1. Zn$_{2}$AuY$_{3}$ in P4/mmm, 197Au Mössbauer resonance: r2SCAN gold quadrupole splitting Δ -0.93 mm/s, gold electric field gradient (V$_{zz}$) -8.74 ×10²¹ V/m², EFG asymmetry parameter η at the Au site 0.00
2. AlZnPtIr in P4mm, 193Ir Mössbauer resonance: r2SCAN iridium quadrupole splitting Δ -0.19 mm/s, iridium electric field gradient (V$_{zz}$) -1.26 ×10²¹ V/m², EFG asymmetry parameter η at the Ir site 0.00
3. AuCu$_{15}$Pt$_{4}$ in P4/mmm, 197Au Mössbauer resonance: r2SCAN gold quadrupole splitting Δ -0.02 mm/s
4. IrMn$_{3}$Ta$_{2}$ in R$\bar{3}$m, 193Ir Mössbauer resonance: r2SCAN iridium quadrupole splitting Δ -1.08 mm/s, iridium electric field gradient (V$_{zz}$) -7.01 ×10²¹ V/m², EFG asymmetry parameter η at the Ir site 0.11
5. IrHfGe in P$\bar{6}$2m, 193Ir Mössbauer resonance: r2SCAN iridium quadrupole splitting Δ -1.29 mm/s, iridium electric field gradient (V$_{zz}$) -8.37 ×10²¹ V/m², EFG asymmetry parameter η at the Ir site 0.02
6. CdIrCa$_{2}$N in P4/mmm, 193Ir Mössbauer resonance: r2SCAN iridium quadrupole splitting Δ -6.30 mm/s, iridium electric field gradient (V$_{zz}$) -40.9 ×10²¹ V/m², EFG asymmetry parameter η at the Ir site 0.00
7. Al$_{3}$IrMg$_{3}$Si$_{2}$ in P$\bar{6}$2m, 193Ir Mössbauer resonance: r2SCAN iridium quadrupole splitting Δ 1.20 mm/s, iridium electric field gradient (V$_{zz}$) 7.76 ×10²¹ V/m², EFG asymmetry parameter η at the Ir site 0.00
8. PdIr$_{2}$Mg$_{3}$Y$_{2}$La in Amm2, 193Ir Mössbauer resonance: r2SCAN iridium quadrupole splitting Δ 3.08 mm/s, iridium electric field gradient (V$_{zz}$) 17.9 ×10²¹ V/m², EFG asymmetry parameter η at the Ir site 0.85
9. Sr2CoIr in R3m, 193Ir Mössbauer spectrum: r2SCAN+rVV10 iridium quadrupole splitting Δ 0.41 mm/s, iridium electric field gradient (V$_{zz}$) 2.69 ×10²¹ V/m², EFG asymmetry parameter η at the Ir site 0.00
10. IrBa$_{3}$N$_{3}$ in P6$_{3}$/m, 193Ir Mössbauer resonance: r2SCAN iridium quadrupole splitting Δ 0.56 mm/s, iridium electric field gradient (V$_{zz}$) 3.60 ×10²¹ V/m², EFG asymmetry parameter η at the Ir site 0.00
11. GaAuTi$_{4}$N$_{2}$ in P$\bar{6}$m2, 197Au Mössbauer resonance: r2SCAN gold quadrupole splitting Δ -3.87 mm/s, gold electric field gradient (V$_{zz}$) -36.5 ×10²¹ V/m², EFG asymmetry parameter η at the Au site 0.00
12. Au$_{4}$Cu$_{2}$Sr in I4/mmm, 197Au Mössbauer resonance: r2SCAN gold quadrupole splitting Δ 2.09 mm/s, gold electric field gradient (V$_{zz}$) 18.8 ×10²¹ V/m², EFG asymmetry parameter η at the Au site 0.54
13. InIrCoZr in F$\bar{4}$3m, 193Ir Mössbauer resonance: r2SCAN iridium quadrupole splitting Δ -0.11 mm/s, iridium electric field gradient (V$_{zz}$) -0.68 ×10²¹ V/m², EFG asymmetry parameter η at the Ir site 0.00
14. SrMnAuP in P4/nmm, 197Au Mössbauer spectrum: r2SCAN gold quadrupole splitting Δ 4.37 mm/s, gold electric field gradient (V$_{zz}$) 41.2 ×10²¹ V/m², EFG asymmetry parameter η at the Au site 0.00
15. Al$_{2}$IrTi$_{8}$ in Immm, 193Ir Mössbauer resonance: r2SCAN iridium quadrupole splitting Δ 4.38 mm/s, iridium electric field gradient (V$_{zz}$) 27.8 ×10²¹ V/m², EFG asymmetry parameter η at the Ir site 0.34
16. ZnAuPdBa in R3m, 197Au Mössbauer resonance: r2SCAN gold quadrupole splitting Δ 2.54 mm/s, gold electric field gradient (V$_{zz}$) 24.0 ×10²¹ V/m², EFG asymmetry parameter η at the Au site 0.00
17. IrBrF2 in C2/m, 193Ir Mössbauer spectrum: r2SCAN+rVV10 iridium quadrupole splitting Δ 0.41 mm/s, iridium electric field gradient (V$_{zz}$) 2.53 ×10²¹ V/m², EFG asymmetry parameter η at the Ir site 0.58
18. Ir$_{2}$Rh$_{3}$Ca$_{2}$B$_{4}$ in Fmmm, 193Ir Mössbauer resonance: r2SCAN iridium quadrupole splitting Δ 2.67 mm/s, iridium electric field gradient (V$_{zz}$) 17.3 ×10²¹ V/m², EFG asymmetry parameter η at the Ir site 0.14
19. Au$_{2}$IrCa$_{6}$ in P2$_{1}$/c, 197Au Mössbauer resonance: r2SCAN gold quadrupole splitting Δ 0.94 mm/s, gold electric field gradient (V$_{zz}$) 8.02 ×10²¹ V/m², EFG asymmetry parameter η at the Au site 0.84
20. AuKCsP in P2$_{1}$/m, 197Au Mössbauer resonance: r2SCAN+rVV10 gold quadrupole splitting Δ -6.36 mm/s, gold electric field gradient (V$_{zz}$) -59.9 ×10²¹ V/m², EFG asymmetry parameter η at the Au site 0.06
21. Au4Zn4Sn in I4/m, 197Au Mössbauer spectrum: r2SCAN gold quadrupole splitting Δ 0.58 mm/s, gold electric field gradient (V$_{zz}$) 5.06 ×10²¹ V/m², EFG asymmetry parameter η at the Au site 0.72
22. InIr$_{2}$La$_{6}$ in C2/m, 193Ir Mössbauer resonance: r2SCAN iridium quadrupole splitting Δ 4.65 mm/s, iridium electric field gradient (V$_{zz}$) 29.9 ×10²¹ V/m², EFG asymmetry parameter η at the Ir site 0.24
23. AuAgS$_{2}$ in P2$_{1}$/c, 197Au Mössbauer resonance: r2SCAN gold quadrupole splitting Δ 2.69 mm/s, gold electric field gradient (V$_{zz}$) 25.0 ×10²¹ V/m², EFG asymmetry parameter η at the Au site 0.29
24. AuCoTh$_{2}$ in P2$_{1}$/m, 197Au Mössbauer resonance: r2SCAN gold quadrupole splitting Δ -1.45 mm/s, gold electric field gradient (V$_{zz}$) -13.3 ×10²¹ V/m², EFG asymmetry parameter η at the Au site 0.42